- Hf0.73La0.21Ti0.06O1.895 glass: r2SCAN+rVV10 (remark: a learned potential made the glass; this method failed its lab check; its conductivities tend to be low) 100 K thermal conductivity by the Allen-Feldman (AF) method 0.394 W/mK, 150 K thermal conductivity by the Allen-Feldman (AF) method 0.540 W/mK, 200 K thermal conductivity by the Allen-Feldman (AF) method 0.650 W/mK, 250 K thermal conductivity by the Allen-Feldman (AF) method 0.730 W/mK, 400 K thermal conductivity by the Allen-Feldman (AF) method 0.857 W/mK, 500 K thermal conductivity by the Allen-Feldman (AF) method 0.896 W/mK
- amorphous Sn28Ga27In27Zn18 oxide: r2SCAN+rVV10 (remark: a learned potential made the glass; this method failed its lab check; its conductivities tend to be low) 100 K thermal conductivity by the Allen-Feldman (AF) method 0.437 W/mK, 150 K thermal conductivity by the Allen-Feldman (AF) method 0.576 W/mK, 200 K thermal conductivity by the Allen-Feldman (AF) method 0.671 W/mK, 250 K thermal conductivity by the Allen-Feldman (AF) method 0.738 W/mK, 400 K thermal conductivity by the Allen-Feldman (AF) method 0.841 W/mK, 500 K thermal conductivity by the Allen-Feldman (AF) method 0.872 W/mK
- amorphous Zn79In13Mg8 oxide: r2SCAN+rVV10 (remark: a learned potential made the glass; this method failed its lab check; its conductivities tend to be low) 600 K thermal conductivity by the Allen-Feldman (AF) method 0.878 W/mK
- Si0.93Zr0.07O2 glass: r2SCAN+rVV10 (remark: a learned potential made the glass; this method failed its lab check; its conductivities tend to be low) 600 K thermal conductivity by the Allen-Feldman (AF) method 1.05 W/mK
- a-SiO$_2$-TiO$_2$ (molar ratio 91:9): r2SCAN+rVV10 (remark: a learned potential made the glass; this method failed its lab check; its conductivities tend to be low) 100 K thermal conductivity by the Allen-Feldman (AF) method 0.466 W/mK, 150 K thermal conductivity by the Allen-Feldman (AF) method 0.644 W/mK, 200 K thermal conductivity by the Allen-Feldman (AF) method 0.768 W/mK, 250 K thermal conductivity by the Allen-Feldman (AF) method 0.858 W/mK, 400 K thermal conductivity by the Allen-Feldman (AF) method 1.02 W/mK, 500 K thermal conductivity by the Allen-Feldman (AF) method 1.08 W/mK
- Sb0.4Te0.26Se0.34 glass: r2SCAN+rVV10 (remark: a learned potential made the glass; this method failed its lab check; its conductivities tend to be low) 100 K thermal conductivity by the Allen-Feldman (AF) method 0.160 W/mK, 150 K thermal conductivity by the Allen-Feldman (AF) method 0.169 W/mK, 200 K thermal conductivity by the Allen-Feldman (AF) method 0.173 W/mK, 250 K thermal conductivity by the Allen-Feldman (AF) method 0.175 W/mK, 400 K thermal conductivity by the Allen-Feldman (AF) method 0.177 W/mK, 500 K thermal conductivity by the Allen-Feldman (AF) method 0.177 W/mK
- amorphous Ta54Ge26Ti20 oxide: r2SCAN+rVV10 (remark: a learned potential made the glass; this method failed its lab check; its conductivities tend to be low) 100 K thermal conductivity by the Allen-Feldman (AF) method 0.364 W/mK, 150 K thermal conductivity by the Allen-Feldman (AF) method 0.491 W/mK, 200 K thermal conductivity by the Allen-Feldman (AF) method 0.582 W/mK, 250 K thermal conductivity by the Allen-Feldman (AF) method 0.650 W/mK, 400 K thermal conductivity by the Allen-Feldman (AF) method 0.770 W/mK, 500 K thermal conductivity by the Allen-Feldman (AF) method 0.811 W/mK
- SiAlZrOxNy glass (Si:Al:Zr = 56:35:9, O:N = 66:34): r2SCAN+rVV10 (remark: a learned potential made the glass; this method failed its lab check; its conductivities tend to be low) 600 K thermal conductivity by the Allen-Feldman (AF) method 1.34 W/mK
- Zr0.42Hf0.32Si0.26O2 glass: r2SCAN+rVV10 (remark: a learned potential made the glass; this method failed its lab check; its conductivities tend to be low) 100 K thermal conductivity by the Allen-Feldman (AF) method 0.383 W/mK, 150 K thermal conductivity by the Allen-Feldman (AF) method 0.534 W/mK, 200 K thermal conductivity by the Allen-Feldman (AF) method 0.644 W/mK, 250 K thermal conductivity by the Allen-Feldman (AF) method 0.723 W/mK, 400 K thermal conductivity by the Allen-Feldman (AF) method 0.856 W/mK, 500 K thermal conductivity by the Allen-Feldman (AF) method 0.899 W/mK
- Hf0.89Ba0.11O1.89 glass: r2SCAN+rVV10 (remark: a learned potential made the glass; this method failed its lab check; its conductivities tend to be low) 600 K thermal conductivity by the Allen-Feldman (AF) method 0.870 W/mK
- amorphous Sb27As22Sn15Te36: r2SCAN+rVV10 (remark: a learned potential made the glass; this method failed its lab check; its conductivities tend to be low) 600 K thermal conductivity by the Allen-Feldman (AF) method 0.168 W/mK
- In0.68Sn0.23Si0.09O1.66 glass: r2SCAN+rVV10 (remark: a learned potential made the glass; this method failed its lab check; its conductivities tend to be low) 600 K thermal conductivity by the Allen-Feldman (AF) method 0.841 W/mK
- amorphous Sb38As20Te42: r2SCAN+rVV10 (remark: a learned potential made the glass; this method failed its lab check; its conductivities tend to be low) 600 K thermal conductivity by the Allen-Feldman (AF) method 0.154 W/mK
- SiAlOxNy glass (Si:Al = 78:22, O:N = 45:55): r2SCAN+rVV10 (remark: a learned potential made the glass; this method failed its lab check; its conductivities tend to be low) 100 K thermal conductivity by the Allen-Feldman (AF) method 0.474 W/mK, 150 K thermal conductivity by the Allen-Feldman (AF) method 0.744 W/mK, 200 K thermal conductivity by the Allen-Feldman (AF) method 0.949 W/mK, 250 K thermal conductivity by the Allen-Feldman (AF) method 1.10 W/mK, 400 K thermal conductivity by the Allen-Feldman (AF) method 1.37 W/mK, 500 K thermal conductivity by the Allen-Feldman (AF) method 1.47 W/mK
- amorphous Ge29Sn27In23Zn21 oxide: r2SCAN+rVV10 (remark: a learned potential made the glass; this method failed its lab check; its conductivities tend to be low) 600 K thermal conductivity by the Allen-Feldman (AF) method 0.801 W/mK
- Zr0.57Ta0.43O2.215 glass: r2SCAN+rVV10 (remark: a learned potential made the glass; this method failed its lab check; its conductivities tend to be low) 100 K thermal conductivity by the Allen-Feldman (AF) method 0.414 W/mK, 150 K thermal conductivity by the Allen-Feldman (AF) method 0.582 W/mK, 200 K thermal conductivity by the Allen-Feldman (AF) method 0.706 W/mK, 250 K thermal conductivity by the Allen-Feldman (AF) method 0.796 W/mK, 400 K thermal conductivity by the Allen-Feldman (AF) method 0.944 W/mK, 500 K thermal conductivity by the Allen-Feldman (AF) method 0.990 W/mK
- Hf0.58La0.23Ta0.19O1.98 glass: r2SCAN+rVV10 (remark: a learned potential made the glass; this method failed its lab check; its conductivities tend to be low) 600 K thermal conductivity by the Allen-Feldman (AF) method 0.898 W/mK
- Zn0.77In0.13Si0.1O1.165 glass: r2SCAN+rVV10 (remark: a learned potential made the glass; this method failed its lab check; its conductivities tend to be low) 600 K thermal conductivity by the Allen-Feldman (AF) method 0.781 W/mK
- Si0.68Ca0.26Mg0.06O1.68 glass: r2SCAN+rVV10 (remark: a learned potential made the glass; this method failed its lab check; its conductivities tend to be low) 600 K thermal conductivity by the Allen-Feldman (AF) method 1.02 W/mK
- Zr0.58Si0.23Ti0.19O2 glass: r2SCAN+rVV10 (remark: a learned potential made the glass; this method failed its lab check; its conductivities tend to be low) 100 K thermal conductivity by the Allen-Feldman (AF) method 0.441 W/mK, 150 K thermal conductivity by the Allen-Feldman (AF) method 0.623 W/mK, 200 K thermal conductivity by the Allen-Feldman (AF) method 0.754 W/mK, 250 K thermal conductivity by the Allen-Feldman (AF) method 0.848 W/mK, 400 K thermal conductivity by the Allen-Feldman (AF) method 1.00 W/mK, 500 K thermal conductivity by the Allen-Feldman (AF) method 1.05 W/mK
- Hf0.55Zr0.45Ox glass: r2SCAN+rVV10 (remark: a learned potential made the glass; this method failed its lab check; its conductivities tend to be low) 100 K thermal conductivity by the Allen-Feldman (AF) method 0.421 W/mK, 150 K thermal conductivity by the Allen-Feldman (AF) method 0.593 W/mK, 200 K thermal conductivity by the Allen-Feldman (AF) method 0.722 W/mK, 250 K thermal conductivity by the Allen-Feldman (AF) method 0.815 W/mK, 400 K thermal conductivity by the Allen-Feldman (AF) method 0.961 W/mK, 500 K thermal conductivity by the Allen-Feldman (AF) method 1.01 W/mK
- HfSiOxNy glass (Hf:Si = 60:40, O:N = 50:50): r2SCAN+rVV10 (remark: a learned potential made the glass; this method failed its lab check; its conductivities tend to be low) 600 K thermal conductivity by the Allen-Feldman (AF) method 0.813 W/mK
- amorphous In63Ga29Sn8 oxide: r2SCAN+rVV10 (remark: a learned potential made the glass; this method failed its lab check; its conductivities tend to be low) 100 K thermal conductivity by the Allen-Feldman (AF) method 0.442 W/mK, 150 K thermal conductivity by the Allen-Feldman (AF) method 0.581 W/mK, 200 K thermal conductivity by the Allen-Feldman (AF) method 0.676 W/mK, 250 K thermal conductivity by the Allen-Feldman (AF) method 0.741 W/mK, 400 K thermal conductivity by the Allen-Feldman (AF) method 0.841 W/mK, 500 K thermal conductivity by the Allen-Feldman (AF) method 0.870 W/mK
- Sb0.35Te0.3Se0.35 glass: r2SCAN+rVV10 (remark: a learned potential made the glass; this method failed its lab check; its conductivities tend to be low) 100 K thermal conductivity by the Allen-Feldman (AF) method 0.149 W/mK, 150 K thermal conductivity by the Allen-Feldman (AF) method 0.157 W/mK, 200 K thermal conductivity by the Allen-Feldman (AF) method 0.160 W/mK, 250 K thermal conductivity by the Allen-Feldman (AF) method 0.161 W/mK, 400 K thermal conductivity by the Allen-Feldman (AF) method 0.163 W/mK, 500 K thermal conductivity by the Allen-Feldman (AF) method 0.163 W/mK
- Hf0.53Al0.25Zr0.22O1.875 glass: r2SCAN+rVV10 (remark: a learned potential made the glass; this method failed its lab check; its conductivities tend to be low) 600 K thermal conductivity by the Allen-Feldman (AF) method 1.08 W/mK
- Sn0.79Al0.07In0.07Zn0.07O1.86 glass: r2SCAN+rVV10 (remark: a learned potential made the glass; this method failed its lab check; its conductivities tend to be low) 600 K thermal conductivity by the Allen-Feldman (AF) method 0.941 W/mK
- amorphous Al84Nb16 oxide: r2SCAN+rVV10 (remark: a learned potential made the glass; this method failed its lab check; its conductivities tend to be low) 100 K thermal conductivity by the Allen-Feldman (AF) method 0.507 W/mK, 150 K thermal conductivity by the Allen-Feldman (AF) method 0.804 W/mK, 200 K thermal conductivity by the Allen-Feldman (AF) method 1.04 W/mK, 250 K thermal conductivity by the Allen-Feldman (AF) method 1.21 W/mK, 400 K thermal conductivity by the Allen-Feldman (AF) method 1.50 W/mK, 500 K thermal conductivity by the Allen-Feldman (AF) method 1.60 W/mK
- SiSrAlOxNy glass (Si:Sr:Al = 70:24:6, O:N = 32:68): r2SCAN+rVV10 (remark: a learned potential made the glass; this method failed its lab check; its conductivities tend to be low) 100 K thermal conductivity by the Allen-Feldman (AF) method 0.355 W/mK, 150 K thermal conductivity by the Allen-Feldman (AF) method 0.530 W/mK, 200 K thermal conductivity by the Allen-Feldman (AF) method 0.661 W/mK, 250 K thermal conductivity by the Allen-Feldman (AF) method 0.760 W/mK, 400 K thermal conductivity by the Allen-Feldman (AF) method 0.936 W/mK, 500 K thermal conductivity by the Allen-Feldman (AF) method 0.998 W/mK
- Hf0.51Nb0.31Y0.18O2.065 glass: r2SCAN+rVV10 (remark: a learned potential made the glass; this method failed its lab check; its conductivities tend to be low) 600 K thermal conductivity by the Allen-Feldman (AF) method 0.988 W/mK
- Sn0.76Zn0.13Ge0.11O1.87 glass: r2SCAN+rVV10 (remark: a learned potential made the glass; this method failed its lab check; its conductivities tend to be low) 600 K thermal conductivity by the Allen-Feldman (AF) method 0.911 W/mK
- Hf0.52Ba0.48O1.52 glass: r2SCAN+rVV10 (remark: a learned potential made the glass; this method failed its lab check; its conductivities tend to be low) 100 K thermal conductivity by the Allen-Feldman (AF) method 0.318 W/mK, 150 K thermal conductivity by the Allen-Feldman (AF) method 0.403 W/mK, 200 K thermal conductivity by the Allen-Feldman (AF) method 0.463 W/mK, 250 K thermal conductivity by the Allen-Feldman (AF) method 0.505 W/mK, 400 K thermal conductivity by the Allen-Feldman (AF) method 0.569 W/mK, 500 K thermal conductivity by the Allen-Feldman (AF) method 0.588 W/mK
- Zr0.56Ti0.23Al0.21O1.895 glass: r2SCAN+rVV10 (remark: a learned potential made the glass; this method failed its lab check; its conductivities tend to be low) 100 K thermal conductivity by the Allen-Feldman (AF) method 0.490 W/mK, 150 K thermal conductivity by the Allen-Feldman (AF) method 0.716 W/mK, 200 K thermal conductivity by the Allen-Feldman (AF) method 0.881 W/mK, 250 K thermal conductivity by the Allen-Feldman (AF) method 1.00 W/mK, 400 K thermal conductivity by the Allen-Feldman (AF) method 1.19 W/mK, 500 K thermal conductivity by the Allen-Feldman (AF) method 1.25 W/mK